Compound	Space group	Functional	Result
Ca2(CN2)I2	C2/m	r2SCAN+rVV10	mean Bader charge (Ca) 1.57 e; mean Bader charge (C) 1.73 e; mean Bader charge (N) -1.68 e; mean Bader charge (I) -0.76 e
YMgAu	P-62m, no. 189	r2SCAN	mean Bader charge (Y) 1.66 e; mean Bader charge (Mg) 1.39 e; mean Bader charge (Au) -3.04 e
TaMoGaC	P-3m1	r2SCAN	mean Bader charge (Ta) 1.34 e; mean Bader charge (Mo) 0.86 e; mean Bader charge (Ga) -0.46 e; mean Bader charge (C) -1.74 e
CsScSnF6	P3	r2SCAN	mean Bader charge (Cs) 0.94 e; mean Bader charge (Sc) 2.22 e; mean Bader charge (Sn) 1.62 e; mean Bader charge (F) -0.80 e
Hf<sub>2</sub>ZrAs	Cmcm, no. 63	r2SCAN	mean Bader charge (Hf) 0.47 e; mean Bader charge (Zr) 0.95 e; mean Bader charge (As) -1.88 e
Nb<sub>6</sub>PtC<sub>4</sub>	Cmcm, no. 63	r2SCAN	mean Bader charge (Nb) 1.56 e; mean Bader charge (Pt) -1.85 e; mean Bader charge (C) -1.88 e
LiTl<sub>3</sub>Te<sub>2</sub>	Ibam, no. 72	r2SCAN+rVV10	mean Bader charge (Li) 0.88 e; mean Bader charge (Tl) 0.37 e; mean Bader charge (Te) -1.00 e
Hf8NiIr3	C222	r2SCAN	mean Bader charge (Hf) 1.13 e; mean Bader charge (Ni) -1.61 e; mean Bader charge (Ir) -2.48 e
AgAuGa<sub>2</sub>S<sub>4</sub>	I-4, no. 82	r2SCAN	mean Bader charge (Ag) 0.45 e; mean Bader charge (Au) 0.20 e; mean Bader charge (Ga) 1.32 e; mean Bader charge (S) -0.82 e
Cd<sub>2</sub>SnGeAs<sub>4</sub>	I-4, no. 82	r2SCAN+rVV10	mean Bader charge (Cd) 0.55 e; mean Bader charge (Sn) 0.83 e; mean Bader charge (Ge) 0.56 e; mean Bader charge (As) -0.62 e
Pt<sub>4</sub>Cu<sub>2</sub>In<sub>2</sub>B	I4/mmm, no. 139	r2SCAN	mean Bader charge (Pt) -0.68 e; mean Bader charge (Cu) 0.26 e; mean Bader charge (In) 0.94 e; mean Bader charge (B) 0.32 e
Sc<sub>2</sub>ZrRh<sub>5</sub>Si<sub>2</sub>	P4/mbm, no. 127	r2SCAN	mean Bader charge (Sc) 1.68 e; mean Bader charge (Zr) 1.66 e; mean Bader charge (Rh) -1.22 e; mean Bader charge (Si) 0.54 e
CaNi<sub>3</sub>P<sub>2</sub>	C2/m, no. 12	r2SCAN	mean Bader charge (Ca) 1.38 e; mean Bader charge (Ni) 0.02 e; mean Bader charge (P) -0.72 e
MgCoCrS<sub>4</sub>	Imma, no. 74	r2SCAN	mean Bader charge (Mg) 1.67 e; mean Bader charge (Co) 0.88 e; mean Bader charge (Cr) 1.42 e; mean Bader charge (S) -0.99 e
strontium gallate	I-42d, no. 122	r2SCAN	mean Bader charge (Sr) 1.62 e; mean Bader charge (Ga) 1.90 e; mean Bader charge (O) -1.35 e
V<sub>2</sub>FePd<sub>5</sub>	Pbam, no. 55	r2SCAN	mean Bader charge (V) 1.17 e; mean Bader charge (Fe) 0.43 e; mean Bader charge (Pd) -0.55 e
Sr<sub>3</sub>FeTiO<sub>7</sub>	I4mm, no. 107	r2SCAN+U	mean Bader charge (Sr) 1.61 e; mean Bader charge (Fe) 1.95 e; mean Bader charge (Ti) 2.36 e; mean Bader charge (O) -1.31 e
C<sub>18</sub>H<sub>20</sub>N<sub>8</sub>O<sub>2</sub>Pt	P-1, no. 2	r2SCAN+rVV10	mean Bader charge (Pt) 0.67 e; mean Bader charge (C) 0.47 e; mean Bader charge (O) -1.17 e; mean Bader charge (N) -1.39 e; mean Bader charge (H) 0.22 e
copper niobate	C2/m, no. 12	r2SCAN+U	mean Bader charge (Cu) 1.33 e; mean Bader charge (Nb) 2.82 e; mean Bader charge (O) -1.16 e
Ca<sub>2</sub>Ga<sub>2</sub>Al	C2/m, no. 12	r2SCAN	mean Bader charge (Ca) 1.33 e; mean Bader charge (Ga) -1.58 e; mean Bader charge (Al) 0.50 e
Pt<sub>2</sub>RhIn	I-4m2, no. 119	r2SCAN	mean Bader charge (Pt) -0.45 e; mean Bader charge (Rh) -0.09 e; mean Bader charge (In) 0.99 e
Ti3CoPd2	P4/mmm	r2SCAN	mean Bader charge (Ti) 1.32 e; mean Bader charge (Co) -1.33 e; mean Bader charge (Pd) -1.31 e
Y<sub>2</sub>Ni<sub>3</sub>B<sub>6</sub>	Cmmm, no. 65	r2SCAN	mean Bader charge (Y) 1.81 e; mean Bader charge (Ni) -0.15 e; mean Bader charge (B) -0.53 e
KCoTaS<sub>3</sub>	P2<sub>1</sub>/m, no. 11	r2SCAN	mean Bader charge (K) 0.82 e; mean Bader charge (Co) 0.43 e; mean Bader charge (Ta) 1.96 e; mean Bader charge (S) -1.07 e
Ra<sub>4</sub>CaS<sub>5</sub>	R-3m, no. 166	r2SCAN+rVV10	mean Bader charge (Ra) 1.48 e; mean Bader charge (Ca) 1.55 e; mean Bader charge (S) -1.50 e
VGaSn	Pnma, no. 62	r2SCAN	mean Bader charge (V) 0.66 e; mean Bader charge (Ga) -0.36 e; mean Bader charge (Sn) -0.30 e
CaAgSb<sub>2</sub>	P4/nmm, no. 129	r2SCAN+rVV10	mean Bader charge (Ca) 1.39 e; mean Bader charge (Ag) -0.23 e; mean Bader charge (Sb) -0.58 e
CaAuGa	P-6m2, no. 187	r2SCAN	mean Bader charge (Ca) 1.42 e; mean Bader charge (Au) -1.26 e; mean Bader charge (Ga) -0.16 e
HgC<sub>4</sub>N<sub>2</sub>H<sub>4</sub>Cl<sub>2</sub>	C2/m, no. 12	r2SCAN+rVV10	mean Bader charge (Hg) 0.98 e; mean Bader charge (C) 0.56 e; mean Bader charge (N) -1.29 e; mean Bader charge (H) 0.14 e; mean Bader charge (Cl) -0.60 e
barium thiosilicate	P2<sub>1</sub>/c, no. 14	r2SCAN+rVV10	mean Bader charge (Ba) 1.51 e; mean Bader charge (Si) 2.69 e; mean Bader charge (S) -1.43 e
Bi<sub>2</sub>Se<sub>2</sub>S	Pnma, no. 62	r2SCAN+rVV10	mean Bader charge (Bi) 1.21 e; mean Bader charge (Se) -0.75 e; mean Bader charge (S) -0.91 e
Ba<sub>2</sub>LuCmO<sub>6</sub>	Fm-3m, no. 225	r2SCAN	mean Bader charge (Ba) 1.59 e; mean Bader charge (Lu) 2.18 e; mean Bader charge (Cm) 2.31 e; mean Bader charge (O) -1.28 e